PBE predicts that zinc-blende Sn0.5Ge0.5 has a lattice parameter a of 6.206 angstrom. r2SCAN predicts that cubic Si (Ia-3, no. 206) has a lattice parameter a of 6.643 angstrom. Measurements on it find a = 6.64 Å (dense form, cubic). rev-vdW-DF2 predicts that a Cl_Se center (next to 3 Sc) in trigonal lead scandium selenide (Pb2Sc2Se5) (P-3m1, no. 164) (1 in every 20 substituted) has a lattice parameter a of 4.002 angstrom, a unit cell dimension c of 17.04 angstrom, a mean dopant-site bond length (CN = 3) of 2.671 angstrom and a ΔV_atom/V_atom of -0.700 %. PBEsol predicts that a Cl_Te center (next to 4 Mg) in trigonal magnesium cadmium mercury telluride (MgCdHgTe3) (P3m1, no. 156) (1 in every 24 substituted) has a lattice parameter a of 4.586 angstrom, a unit cell dimension c of 22.27 angstrom, a mean dopant-site bond length (CN = 4) of 2.982 angstrom and a ΔV_atom/V_atom of -1.006 %. r2SCAN gives trigonal cadmium mercury fluoride (Cd2HgF6) (P-3m1, no. 164) a lattice parameter a of 3.857 angstrom and a unit cell dimension c of 9.464 angstrom. PBEsol predicts that rock-salt ZrN has a lattice parameter a of 4.544 angstrom, a ρ_calc of 7.449 g/cm^3, a mean NN distance of 2.272 angstrom and a minimum interatomic distance of 2.272 angstrom. Measurements on ZrN (Fm-3m) find a = 4.577 Å (fcc) and a density of 7.3 g/cm³ (rocksalt, X-ray density). PBEsol predicts that a Te_Sb center (4-fold site) in beta-SbO2 (C2/c, no. 15) (1 in every 12 substituted) has a lattice parameter a of 12.16 angstrom, a b-axis lattice constant of 4.902 angstrom, a unit cell dimension c of 5.417 angstrom, a mean dopant-site bond length (CN = 4) of 2.038 angstrom and a ΔV_atom/V_atom of 1.525 %. PBE predicts that a N_O center in delafossite PdCoO2 (R-3m, no. 166) (12.5% N doping) has a lattice parameter a of 2.859 angstrom, a unit cell dimension c of 17.81 angstrom, a mean dopant-site bond length (CN = 4) of 1.888 angstrom and a ΔV_atom/V_atom of -0.349 %. PBE gives a Hf_Ta center (next to 2 As and 4 P) in orthorhombic ordered TaAs0.5P0.5 (Imm2, no. 44) (25% Hf doping) a lattice parameter a of 3.399 angstrom, a b-axis lattice constant of 3.466 angstrom, a unit cell dimension c of 11.73 angstrom, a mean dopant-site bond length (CN = 6) of 2.629 angstrom and a ΔV_atom/V_atom of 3.288 %. PBEsol gives a Sb_Si center (site 3 of 4) in trigonal Ge2Si (P3m1, no. 156) (1 in every 12 substituted) a lattice parameter a of 3.991 angstrom, a unit cell dimension c of 19.49 angstrom, a mean dopant-site bond length (CN = 4) of 2.642 angstrom and a ΔV_atom/V_atom of 2.185 %. r2SCAN predicts that Sb substituting for Si (site 1 of 3) in GeSi9 (I-4) (1 in 27) has a lattice parameter a of 8.677 angstrom, a unit cell dimension c of 5.494 angstrom, a mean dopant-site bond length (CN = 4) of 2.575 angstrom and a ΔV_atom/V_atom of 1.651 %. PBE gives TiPdSi2 (P21/m) a lattice parameter a of 4.910 angstrom, a b-axis lattice constant of 3.539 angstrom, a unit cell dimension c of 6.998 angstrom, a ρ_calc of 5.760 g/cm^3, a mean NN distance of 2.438 angstrom and a lattice parameter β (conventional cell) of 93.70 degrees.